First-principles data

AgAuPdSn (F-43m) by DFT-HSE06 → density of states within about 0.2 eV of the Fermi energy 0.278 states/eV per atom, ⟨v$_F$⟩ 12.14 10⁵ m/s
Hf1 Pt1 Ru1 Si2 (I$\bar{4}$m2), (100) face, 5.9-Å-thick slab by WC → density of states within about 0.2 eV of the Fermi energy 0.719 states/eV per atom
Bi1 Mg5 Rh6, slab cut parallel to the (010) plane, ≈13-Å-thick layer, film plane {110} in the underlying cubic frame by DFT (LDA) → density of states within about 0.2 eV of the Fermi energy 0.470 states/eV per atom
Co1 Ni3 Pd3 (Imm2), (110) face, 10.6-Å-thick slab by DFT-r2SCAN → density of states within about 0.2 eV of the Fermi energy 0.932 states/eV per atom, spin polarization near the Fermi level -77.59 %, maximum atom-resolved spin moment 2.155 μ_B
Ga1 Pd8 Te2 (P$\bar{1}$), (010) face, 12.0-Å-thick slab by DFT-r2SCAN → density of states within about 0.2 eV of the Fermi energy 0.497 states/eV per atom
Al2 Rh3 W1 (P4/mmm), (101) face, 11.0-Å-thick slab by vdW-DF-cx → density of states within about 0.2 eV of the Fermi energy 0.478 states/eV per atom
Sc5ZrP6 (C2/m), (010) surface, 5.6 Å film by DFT-HSE06 → density of states within about 0.2 eV of the Fermi energy 0.363 states/eV per atom
Cu1 Fe1 Sb1, slab cut parallel to the (11$\bar{2}$0) plane, thickness of about 8 Å, with substitution of the outermost Cu by Pd by DFT-PBEsol → density of states within about 0.2 eV of the Fermi energy 0.652 states/eV per atom, spin polarization near the Fermi level -23.14 %, maximum atom-resolved spin moment 2.891 μ_B
TiFeCoGa (F-43m) by r2SCAN-L → density of states within about 0.2 eV of the Fermi energy 0.161 states/eV per atom, ⟨v$_F$⟩ 2.020 10⁵ m/s
As1 Nb1 Ni1 (Pnma), (001) face, 10.8-Å-thick slab by SG4 → density of states within about 0.2 eV of the Fermi energy 0.591 states/eV per atom
Ga1 Ni8 Pt2 (C2/m), (110) face, 6.9-Å-thick slab by DFT-r2SCAN → density of states within about 0.2 eV of the Fermi energy 0.931 states/eV per atom, spin polarization near the Fermi level -60.38 %, maximum atom-resolved spin moment 0.856 μ_B
Au1 Ta5 (Cmmm), (100) face, 5.1-Å-thick slab by DFT-HSE06 → density of states within about 0.2 eV of the Fermi energy 0.662 states/eV per atom
Ti1 V5 (Cmmm), (100) face, 10.8-Å-thick slab by optB88-vdW → density of states within about 0.2 eV of the Fermi energy 1.679 states/eV per atom
CaCuAs (I41md) by DFT-PBEsol → density of states within about 0.2 eV of the Fermi energy 0.306 states/eV per atom, polycrystalline shear modulus in the Voigt-Reuss-Hill approximation 38.67 GPa, polycrystalline Young's modulus (Hill) 98.64 GPa, c$_{11}$ 121.7 GPa, c$_{12}$ 35.02 GPa, c$_{13}$ 47.08 GPa
Sc3As2 (Pnma), (010) surface, 3.9 Å film by DFT-HSE06 → density of states within about 0.2 eV of the Fermi energy 0.880 states/eV per atom
Cr1 N2 W1 (R3m) by vdW-DF-cx (remark: not the ground state) → density of states within about 0.2 eV of the Fermi energy 0.807 states/eV per atom, ⟨v$_F$⟩ 2.390 10⁵ m/s, spin polarization near the Fermi level 19.87 %, maximum atom-resolved spin moment 2.094 μ_B
C1 S2 Se3 Y6 (C2/m), (100) face, 9.5-Å-thick slab by SCAN+rVV10 → density of states within about 0.2 eV of the Fermi energy 0.412 states/eV per atom
Hf1 Nb2 Si2, slab cut parallel to the (100) plane, slab thickness of about 10 Å, surface indexed in the ordered cell by DFT (LDA) → density of states within about 0.2 eV of the Fermi energy 0.786 states/eV per atom
AgAl, (100) film, about 9 Å thick ({110} on the underlying cubic axes), with In for the outermost Al by vdW-DF2 (remark: doubtful) → density of states within about 0.2 eV of the Fermi energy 0.372 states/eV per atom
Hf2Ni2Zn3 (C2/m), (100) surface, 8.2 Å film by HISS+SOC → density of states within about 0.2 eV of the Fermi energy 0.469 states/eV per atom
AuAg (Pmma) by DFT-PBEsol → density of states within about 0.2 eV of the Fermi energy 0.275 states/eV per atom, ⟨v$_F$⟩ 11.76 10⁵ m/s
Hf2AlC MAX phase (P63/mmc), (11-20) surface, 6.5 Å film by DFT-r2SCAN → density of states within about 0.2 eV of the Fermi energy 0.583 states/eV per atom
Au5 Ta1 (P4/mmm) by HLE17 → density of states within about 0.2 eV of the Fermi energy 0.491 states/eV per atom
La1 Ni1 P2 Rh1 (P4/nmm) by DFT-HSE06 → density of states within about 0.2 eV of the Fermi energy 0.211 states/eV per atom